First-principles data

hydrogen-terminated 4H-SiC(0001) with one Si-H bond per top-layer Si atom, etch step (*C)3SiH + HF(g) → (*C)3SiF + H2(g) (HF replacing H), 0.98 nm² cell | r2SCAN+rVV10 (remark: on the hexagonally stacked one of this polytype's two terraces) | ZPE correction to the activation energy from the adsorbed state -0.06 eV | zero-point correction to the barrier measured from the separated reactants -0.04 eV | ZPE(adsorbed reactant state) − ZPE(separated reactants) 0.03 eV | ΔZPE of reaction (isolated reactants to isolated products) -0.13 eV
aminated monoclinic HfO2(001), with 3.8 bridging NH2 and 3.8 bridging OH per nm², reaction N-H* + SiMe3(NMe2) → N-SiMe3* + HNMe2 (first ligand exchange), 1.06 nm² cell | r2SCAN+rVV10 | zero-point energy correction to the activation energy from the adsorbed state -0.02 eV | difference in zero-point energy between the transition state and the separated reactants -0.01 eV | change in the pre-reaction adsorption energy on including ZPE 0.01 eV | ΔZPE of reaction (separated reactants → separated products) 0.03 eV
H-passivated Si(001)-2×1, reaction GaCH3(g) + H* → GaH(CH3)* (insertion in a surface bond) at a surface Ge atom next to Si, 2.36 nm² cell | r2SCAN+rVV10 | zero-point energy correction to the activation barrier from the adsorbed state -0.03 eV | zero-point vibrational energy (ZPVE) correction to the transition state energy with respect to the isolated reactants 0.01 eV | vibrational zero-point contribution to the adsorption energy ΔE_ads in the pre-reaction complex 0.03 eV | zero-point correction to the reaction energy (from the separated reactants to the product) 0.06 eV
β-Si3N4(0001) with 6.0 NH2 and 6.0 NH per nm², etch step (*N)2(*NH)Si(NH2) + H2O(g) → (*N)2Si(NH2)(OH)···*NH2 (H2O adding across the Si-N back bond (to *NH)), 1.50 nm² cell | r2SCAN+rVV10 | zero-point correction to the activation barrier from the adsorbed state -0.08 eV | ΔZPE‡ (separated reactants → TS) 0.01 eV | ZPE contribution to the adsorption energy of the unreacted adsorbed state 0.09 eV | zero-point energy correction to the reaction energy, from separated reactants to product 0.17 eV
Cl/Si(001)-(2×1) with ε∥ = +3.0%, reaction Sn (second layer) + Si (top layer) → Sn (top layer) + Si (second layer) (direct exchange between the top two layers; the two bonded atoms swap places directly, with no adatom or vacancy to help), 2.51 nm² cell | r2SCAN+rVV10 | change in activation barrier due to zero-point energy -0.04 eV | ZPE correction to the reaction energy -0.01 eV
hydroxylated hexagonal La2O3(0001) with a surface OH concentration of 10.0 × 10¹⁴ cm⁻², reaction O-H* + O-Hf(C5H5)(NMe2)2* → (O)2Hf(C5H5)(NMe2)* + HNMe2 (later ligand exchange; following O-H* + HfCp(NMe2)3 → O-Hf(C5H5)(NMe2)2* + HNMe2; the grafted Hf is bonded to one O and one OH of the surface), 1.20 nm² cell | r2SCAN+rVV10 | change in activation barrier due to zero-point energy -0.08 eV | zero-point vibrational energy (ZPVE) correction to the reaction energy for forming the separated products 0.00 eV
otherwise clean Si(001)-2×1, reaction GeH2* → GeH* + H* (decomposition of an adsorbed fragment; the group's H moves to a surface Si atom that is two bonds from its site) bridging the two atoms of one dimer (Si and Si), 2.36 nm² cell | r2SCAN+rVV10 | change in activation barrier due to zero-point energy -0.10 eV
otherwise H-terminated InN(0001), reaction NH2* + H* → NH* + H2(g) (elimination from an adsorbed fragment; the group's H leaves with the other site's H) at two neighbouring top atoms (In-NH2 and In-H), H on three top atoms in four, 1.30 nm² cell | r2SCAN+rVV10 (remark: the surface rearranged as it relaxed) | change in activation barrier due to zero-point energy -0.13 eV | zero-point vibrational energy (ZPVE) correction to the reaction energy for forming the separated products -0.22 eV
otherwise H-covered GaN(0001), reaction NH3(g) + C2H5* → NH2* + C2H6(g) (exchange with a surface group; the molecule's H atom bonds to the surface group's C atom, and the rest of the molecule stays on the surface) at a surface Ga atom, H on three top atoms in four, a neighbouring Ga bears H, 1.05 nm² cell | r2SCAN+rVV10 | zero-point energy correction to the activation energy from the adsorbed state -0.15 eV | difference in zero-point energy between the transition state and the separated reactants -0.01 eV | change in the pre-reaction adsorption energy on including ZPE 0.13 eV | ΔZPE of reaction (separated reactants → separated products) 0.07 eV
clean Ge(001)-(2×1) apart from the reaction site, reaction GeH3* → GeH2* + H* (decomposition of an adsorbed fragment; the group's H moves to a surface Ge atom that is bonded to its site, and its Ge atom bonds to a surface Ge atom that is bonded to its site) at neighbouring atoms of two dimers in one row (Ge-GeH3 and Ge-H), 2.56 nm² cell | r2SCAN+rVV10 | change in activation barrier due to zero-point energy -0.05 eV
slab of AlN(10-10) with one OH adsorbed at each top-layer Al site and one H at each top-layer N site, etch step *Al + *OH + HCl(g) → *Al-Cl + H2O(g) (HCl turning OH into H2O), 0.93 nm² cell | r2SCAN+rVV10 (remark: the saddle covers only a later part of the step; the surface is metastable, as it has a lower form) | zero-point correction to the activation barrier (from the start of the path) 0.04 eV | zero-point correction to the barrier measured from the separated reactants 0.14 eV
F-terminated α-Al2O3(0001) (10.2 F/nm²), ligand transfer F* + SiCl2(CH3)2 → Cl* + SiFCl(CH3)2, which hands Cl to a top Al atom (originally bonded to 2 O and 2 F), 1.37 nm² cell | r2SCAN+rVV10 (remark: the starting site has a lower form) | zero-point correction to the activation barrier from the adsorbed state 0.00 eV | ΔZPE‡ (separated reactants → TS) 0.02 eV | ZPE contribution to the adsorption energy of the unreacted adsorbed state 0.02 eV | ΔZPE of reaction (separated reactants → separated products) 0.00 eV
amorphous InGaZnO4 with 6.9 OH per nm², reaction O-Zr(NEtMe)3* + H2O → O-Zr(NEtMe)2(OH)* + HNEtMe (co-reactant's ligand exchange; following O-H* + Zr(NEtMe)4 → O-Zr(NEtMe)3* + HNEtMe; the grafted Zr is bonded to one O and one OH of the surface), 1.16 nm² cell | r2SCAN+rVV10 (remark: one patch of a glass that a learned potential made) | zero-point energy correction to the activation energy from the adsorbed state -0.07 eV | difference in zero-point energy between the transition state and the separated reactants 0.04 eV | change in the pre-reaction adsorption energy on including ZPE 0.11 eV | ΔZPE of reaction (separated reactants → separated products) 0.15 eV
clean Ru(0001), reaction OMe* → H2C=O* + H* (ligand's decomposition on a metal; following MeOH → OMe* + H), 1.01 nm² cell | r2SCAN+rVV10 | change in activation barrier due to zero-point energy -0.17 eV | ZPE correction to the reaction energy -0.16 eV
amorphous SiO2 with 4.1 OH per nm², reaction O-H* + O-Mg(C5H5)* → (O)2Mg* + CpH (later ligand exchange; following O-H* + MgCp2 → O-Mg(C5H5)* + CpH; the grafted Mg is bonded to one O and one OH of the surface), 1.45 nm² cell | r2SCAN+rVV10 (remark: one patch of a glass that a learned potential made) | change in activation barrier due to zero-point energy -0.13 eV | zero-point vibrational energy (ZPVE) correction to the reaction energy for forming the separated products -0.05 eV
clean Si(001)-2×1, strained by +1.5% in its plane, reaction Al (second layer) + Si (top layer) → Al (top layer) + Si (second layer) (direct exchange between the top two layers; the two bonded atoms swap places directly, with no adatom or vacancy to help), 2.44 nm² cell | r2SCAN+rVV10 (remark: a bare dimer is flat rather than buckled in some state; on this stretched face a flat dimer may be lower) | change in activation barrier due to zero-point energy -0.05 eV | ZPE correction to the reaction energy 0.01 eV